First-principles data

compound & symmetry & case & theory & remark & result \\
\hline
CuMn2P2O8 & P-1 & - & r2SCAN+U & - & modulus of rigidity 35 GPa; Young's modulus 94 GPa \\
CdBeSi2P4 & I-4 & - & r2SCAN meta-GGA & - & lattice thermal conductivity κa at 300 K from r2SCAN BTE calculations 20.56 W m⁻¹ K⁻¹; lattice thermal conductivity along the b axis at 300 K (BTE, r2SCAN) 20.56 W m⁻¹ K⁻¹; κL,c(300 K) from DFT (r2SCAN) + phonon BTE 19.56 W m⁻¹ K⁻¹; phonon mean free path at 50% cumulative lattice thermal conductivity at 300 K (BTE, r2SCAN) 227.9 nm; lattice contribution to the thermal conductivity at 300 K (directional average, single isotope per element, r2SCAN + BTE) 21.16 W m⁻¹ K⁻¹; four-phonon scattering fraction for heat-carrying modes at 300 K from the Boltzmann transport equation with r2SCAN 6.3 % \\
lithium tellurate & P4122 & - & r2SCAN meta-GGA & - & bulk modulus B0 75 GPa \\
Ta2SrNaO6F & Imma & - & r2SCAN meta-GGA & - & magnetic moment 0.0 μ_B/atom \\
Sr2Cd6In & P-3m1 & element: Sr & PBEsol, harmonic & - & softest optical mode frequency at q = 0 in GGA-PBEsol (negative if unstable) 53 cm^-1; PBEsol maximum zone-center phonon frequency without the nonanalytic term 144 cm^-1; PBEsol frequency of the softest cell-doubling mode (negative values denote imaginary modes) 12 cm^-1; largest imaginary phonon frequency from PBEsol (shown as negative, 0 if none) 0 cm^-1; maximum lattice vibrational frequency at the PBEsol level 147 cm^-1; ⟨ωph⟩ from PBEsol 85 cm^-1 \\
Zn(IO3)2·H2O & P21/c & (011)-oriented surface & r2SCAN meta-GGA & - & E_surf 0.2 J m⁻² \\
ScTlSe2 & R-3m & (0001)-oriented surface & r2SCAN+rVV10 & may be polar & E_surf 0.8 J m⁻² \\
ZrCuLiTe3 & C2/m & (20-1)-oriented surface & r2SCAN meta-GGA & - & E_surf 0.2 J m⁻² \\
Al4SrNa2Si4O16 & Iba2 & - & r2SCAN meta-GGA & - & static relative permittivity 6 \\
Ho3N2 & P-3m1 & (0001) surface & r2SCAN meta-GGA & - & E_vac − EF 4.2 eV \\
Ga2GeTe & I-42d & gap: HSE06, wavelength: 589, thickness: 500 & r2SCAN with independent particles and HSE06's gap & - & spread in the absorption edge across light polarizations 0.10 eV; optical absorption coefficient α at 589 nm 6.21 per μm; theoretical maximum solar cell efficiency for a film 500 nm thick 29.6 %; electronic contribution to the relative permittivity at the independent-particle level 12.15 \\
lanthanum oxysulfate & C2/c & (20-1)-oriented surface & r2SCAN+rVV10 & - & E_surf 0.8 J m⁻² \\